DFT results

monoclinic hafnium oxide, S_{O}–Va_{O} complex, charge state +1, total spin 1/2, O sites with CN = 3 (avg. O–Hf 2.08 Å) and CN = 3 (avg. 2.08 Å), point group ≈ C1 by r2SCAN on HSE06 geometries -> net spin magnetization summed over all Hf sites 0.62 electrons, net spin magnetization summed over all O sites 0.30 electrons, net spin magnetization summed over all S sites 0.08 electrons